Calculations on MoTi3B4 (R-3m, No. 166) with GGA-PBEsol yield a calculated energy gap of 0.0 eV. With HSE, we obtain for Y4Au4SiGe3 (Cm) a calculated energy gap of 0.0 eV. Calculations on HgPbSSe (P2/m) with HSE yield a calculated energy gap of 1.7 eV. Calculations on CrBaLi2O4 (I-42m, No. 121) with AM05+U yield a calculated energy gap of 1.6 eV. With r²SCAN, we obtain for WSrF6 (R-3m, No. 166) a calculated energy gap of 0.0 eV. Calculations on LiCu3ZrTe4 (P-43m) with HSE yield a calculated energy gap of 2.2 eV. With HSE, we obtain for Fr2P3 (Fmmm) a calculated energy gap of 1.4 eV. Calculations on AlAsSe (P2_1/m, No. 11) with HSE06+D3 yield a calculated energy gap of 1.8 eV. With rev-vdW-DF2, we obtain for Ge2TeSe (P4/mmm, No. 123) (+1% uniaxial strain along [110]) a calculated energy gap of 0.0 eV. With DD-PBE0, we obtain for C4H5NO4Se (P-1, No. 2) (+2.4% uniaxial strain along [010]) a calculated energy gap of 5.6 eV. Calculations on ZrS3 (Cmcm, No. 63) (+1.5% uniaxial strain along [001]) with rev-vdW-DF2 yield a calculated energy gap of 1.0 eV. Measurements on unstrained ZrS3 (monoclinic, P21/m) find an optical gap of 2.17 eV (single crystal, optical transmission). Calculations on Cd5BeSSe5 (P3m1) with HSE yield a calculated energy gap of 1.7 eV.